Calculated properties

According to r²SCAN+rVV10, the Pt(111)–rutile-structured TiO2(110) interface has a separation between the metal and substrate slabs of 1.99 angstrom.